Crystal	Symmetry	System	Functional	Remark	Result
beta-gallium oxide	C2/m	Li_Ga-V_O, most stable configuration of each charge state	r2SCAN	one charge would lose its carrier to a band; not checked against measurements	trap level E_t − E_v (2+/+) -0.08 eV; pressure coefficient of the (+2/+1) transition level relative to the valence band maximum -10 meV/GPa; pressure coefficient of E_C − ε(+2/+1) 55 meV/GPa
ZnInGaO4 (indium gallium zinc oxide)	R3m	Rh_Zn	r2SCAN with HSE06 band edges	less sure for a partly filled d or f shell; the host's gap may be too narrow	trap level E_t − E_v (2+/+) 1.40 eV; trap depth E_c − E_t (2+/+) 1.62 eV; trap level E_t − E_v (+/0) 2.97 eV; trap depth E_c − E_t (+/0) 0.06 eV
Mo dissolved interstitially in amorphous silicon nitride SiN:H with 20% H	-	average of the lowest-energy sites of the cells	HSE06 on r2SCAN geometries	not checked against measurements; the glass is a bond-switching model; the guest binds to a flaw of the glass in some cells; charge or spin leaves the guest in some cells; inside a band	trap level E_t − E_v (4+/3+) -0.03 eV
monoclinic hafnium oxide	-	Hf_i, most stable configuration of each charge state	HSE06	not checked against measurements	trap level E_t − E_v (3+/2+) 3.96 eV; pressure coefficient of the (+3/+2) transition level relative to the valence band maximum -21 meV/GPa; pressure coefficient of E_C − ε(+3/+2) 21 meV/GPa
cubic Y2O3	Ia-3	interstitial Ta	G0W0 from r2SCAN + r2SCAN relaxation energies	a lower state may be missing; spin-orbit coupling matters here, and is left out; less sure for a partly filled d or f shell; the host's gap may be too narrow; not converged with the cell's size; not checked against measurements	trap level E_t − E_v (0/-) 5.36 eV
C	Fd-3m	F on C's site, net spin 0 μB at charge +1 and 1 μB at charge 0	HISS	this method missed its lab check	trap level E_t − E_v (+/0) 1.33 eV; trap depth E_c − E_t (+/0) 4.69 eV
wurtzite AlN	P63mc	interstitial Ni	DD-RSH-CAM	a lower state may be missing; less sure for a partly filled d or f shell; a charge may not be stable; this method missed its lab check	trap level E_t − E_v (0/2-) 6.27 eV; trap depth E_c − E_t (0/2-) 0.12 eV
Zr interstitial inside the layer of free-standing monolayer 1T-ZrSe2	-	-	r2SCAN+rVV10	a shallow level, mostly set by the cell's size; depends on the cell's size; such values missed their lab check	trap level E_t − E_v (2+/+) 0.45 eV; trap depth E_c − E_t (2+/+) 0.39 eV; defect level ε(+2/+1) with respect to the vacuum level -5.54 eV
AlSb (aluminum antimonide)	-	N_i	HSE06	a lower state may be missing; spin-orbit coupling matters here, and is left out; a charge may not be stable; this method missed its lab check	trap level E_t − E_v (+/0) 0.04 eV; trap depth E_c − E_t (+/0) 1.72 eV
Si (silicon)	-	V_Si, most stable configuration of each charge state	r2SCAN	one charge would lose its carrier to a band	trap level E_t − E_v (2+/+) -0.09 eV; pressure coefficient of the (+2/+1) transition level relative to the valence band maximum -23 meV/GPa; pressure coefficient of E_C − ε(+2/+1) 6 meV/GPa
vanadium on B's site in free-standing monolayer h-BN	-	-	r2SCAN+rVV10	such values missed their lab check	trap level E_t − E_v (+/0) 0.73 eV; defect level ε(+1/0) with respect to the vacuum level -5.31 eV; trap level E_t − E_v (0/-) 3.74 eV; defect level ε(0/-1) with respect to the vacuum level -2.30 eV
zinc-blende GeSi	F-43m	interstitial Ag	DD-RSH-CAM	a lower state may be missing; a less sure level; may be too deep; less sure for a partly filled d or f shell; this method missed its lab check	trap level E_t − E_v (+/0) 0.96 eV; trap depth E_c − E_t (+/0) 0.04 eV
ordered Hf0.5Zr0.5O2	Pc	F_O-V_Zr, chemically ordered alloy, most stable configuration at every charge state	r2SCAN	its two charges lie on unlike sites or axes; not checked against measurements	trap level E_t − E_v (-/3-) 0.84 eV; pressure coefficient of the (-1/-3) transition level relative to the valence band maximum 7 meV/GPa; pressure coefficient of E_C − ε(-1/-3) 6 meV/GPa
Ge (germanium)	-	P_Ge-P_Ge, most stable configuration of each charge state	HSE06	the pair may not be bound	trap level E_t − E_v (2+/+) 0.19 eV; pressure coefficient of the (+2/+1) transition level relative to the valence band maximum 8 meV/GPa; pressure coefficient of E_C − ε(+2/+1) 42 meV/GPa
sapphire (alumina)	-	Fe_Al	DD-RSH-CAM	less sure for a partly filled d or f shell; a charge may not be stable; the carriers may be the host's own; the host's gap may be too wide; this method missed its lab check	trap level E_t − E_v (3+/2+) 0.97 eV; trap depth E_c − E_t (3+/2+) 9.01 eV
CuAu-ordered Ga0.5Al0.5As	-	Ir_Al, ordered alloy	r2SCAN with HSE06 band edges	spin-orbit coupling matters here, and is left out; less sure for a partly filled d or f shell; a lower state may be missing	trap level E_t − E_v (2+/+) 0.34 eV; trap depth E_c − E_t (2+/+) 1.50 eV; trap level E_t − E_v (+/0) 0.77 eV; trap depth E_c − E_t (+/0) 1.08 eV; trap level E_t − E_v (0/-) 1.04 eV; trap depth E_c − E_t (0/-) 0.81 eV
GaN (gallium nitride)	-	Sc_Ga-V_N, total magnetic moment 0 μB for q = +1 and 1 μB for q = 0	HISS	this method missed its lab check	trap level E_t − E_v (+/0) 3.12 eV; trap depth E_c − E_t (+/0) 0.94 eV
AlAs (aluminum arsenide)	-	Nb_Al	DD-RSH-CAM	less sure for a partly filled d or f shell; a charge may not be stable	trap level E_t − E_v (2+/+) 0.16 eV; trap depth E_c − E_t (2+/+) 2.07 eV
S-site Nb in free-standing 2H-MoS2 single layer	-	-	r2SCAN+rVV10	such values missed their lab check	trap level E_t − E_v (+/0) 0.73 eV; trap depth E_c − E_t (+/0) 1.04 eV; defect level ε(+1/0) with respect to the vacuum level -5.43 eV; trap level E_t − E_v (0/-) 2.00 eV; trap depth E_c − E_t (0/-) -0.23 eV; defect level ε(0/-1) with respect to the vacuum level -4.16 eV
α-silicon nitride	-	Na_Si, at the 6c position, 4 × N at ⟨d⟩ = 1.74 Å	HSE06	the host's gap may be too narrow	trap level E_t − E_v (0/-) 1.16 eV; trap depth E_c − E_t (0/-) 4.97 eV; trap level E_t − E_v (-/3-) 3.25 eV; trap depth E_c − E_t (-/3-) 2.89 eV
Al7BN8	Cm	Ti_B, ordered alloy	HSE06	less sure for a partly filled d or f shell; the host's gap may be too narrow; this method missed its lab check	trap level E_t − E_v (+/0) 3.08 eV; trap depth E_c − E_t (+/0) 1.98 eV; trap level E_t − E_v (0/-) 4.29 eV; trap depth E_c − E_t (0/-) 0.76 eV
S-site I in free-standing 2H-WS2 single layer	-	-	HSE06	such values missed their lab check	trap level E_t − E_v (+/0) 1.42 eV; trap depth E_c − E_t (+/0) 0.94 eV; defect level ε(+1/0) with respect to the vacuum level -4.69 eV; trap level E_t − E_v (0/-) 2.39 eV; trap depth E_c − E_t (0/-) -0.03 eV; defect level ε(0/-1) with respect to the vacuum level -3.73 eV
rhenium atom replacing hafnium in a free-standing 1T-HfSe2 monolayer	-	-	dielectric-dependent range-separated hybrid r2SCAN	such values missed their lab check	trap level E_t − E_v (0/-) 1.50 eV; trap depth E_c − E_t (0/-) 0.55 eV; defect level ε(0/-1) with respect to the vacuum level -4.99 eV; trap level E_t − E_v (-/2-) 1.89 eV; trap depth E_c − E_t (-/2-) 0.17 eV; defect level ε(-1/-2) with respect to the vacuum level -4.60 eV
hexagonal lanthanum oxide	-	vanadium-for-lanthanum substitution, most stable configuration of each charge state	HSE06	not checked against measurements	trap level E_t − E_v (+/0) 3.02 eV; pressure coefficient of the (+1/0) transition level relative to the valence band maximum -18 meV/GPa; pressure coefficient of E_C − ε(+1/0) 23 meV/GPa
nitrogen-on-oxygen substitutional defect in amorphous indium-gallium-zinc oxide (In:Ga:Zn molar ratio of 2:1:2)	-	O site with d(O–Ga) = 1.90 Å and d(O–Zn) = 2.05, 2.05, 2.05 Å in the defect-free cell	HSE06	a learned potential made the glass; not checked against measurements, and a related check on crystals missed; one site in one model	trap level E_t − E_v (+/-) 2.17 eV
α-AlF3	R-3c	Fe on Al's site	DD-RSH-CAM	less sure for a partly filled d or f shell; the carriers may be the host's own; a charge may not be stable; the host's gap may be too wide; this method missed its lab check	trap level E_t − E_v (3+/0) 2.29 eV; trap depth E_c − E_t (3+/0) 13.22 eV
Si on an outer site of N in free-standing monolayer WSi2N4	-	-	rev-vdW-DF2	a shallow level, mostly set by the cell's size; depends on the cell's size; such values missed their lab check	trap level E_t − E_v (0/-) 0.38 eV; trap depth E_c − E_t (0/-) 1.70 eV; defect level ε(0/-1) with respect to the vacuum level -4.97 eV
m-zirconia	-	V_Zr, μ_tot(q = -2) = 0 μB, μ_tot(q = -3) = 1 μB, q = -3 in a metastable atomic configuration	DD-r2SCAN	one charge is never the lowest (negative U)	trap level E_t − E_v (2-/3-) 2.53 eV; trap depth E_c − E_t (2-/3-) 3.48 eV
ordered InAs0.25P0.75	P-43m	Al_i, ordered alloy	HSE06 + a hydrogenic model with r2SCAN's band mass	a lower state may be missing; this method missed its lab check	trap level E_t − E_v (+/0) 1.15 eV; trap depth E_c − E_t (+/0) 0.00 eV
N on O's site in amorphous In-Ga oxide (In:Ga = 3:1)	-	at an O site originally bonded to Ga at 1.84 Å, Ga at 1.98 Å, In at 2.24 Å, In at 2.43 Å	r2SCAN	a learned potential made the glass; not checked against measurements, and a related check on crystals missed; one site in one model	trap level E_t − E_v (+/-) 1.11 eV
carbon atom replacing sulfur in a free-standing 1T-HfS2 monolayer	-	-	r2SCAN+rVV10	the same atoms are lower as another defect; one charge is never the lowest in HSE06 (negative U); such values missed their lab check	trap level E_t − E_v (0/-) 0.85 eV; trap depth E_c − E_t (0/-) 0.78 eV; defect level ε(0/-1) with respect to the vacuum level -5.86 eV
interstitial Ru in a-SiOₓ with stoichiometry parameter x = 1.5	-	average of the lowest-energy sites of the cells	HSE06 on r2SCAN geometries	not checked against measurements; the glass is a bond-switching model	trap level E_t − E_v (2+/+) 0.15 eV; trap level E_t − E_v (+/0) 0.85 eV; trap level E_t − E_v (0/-) 3.01 eV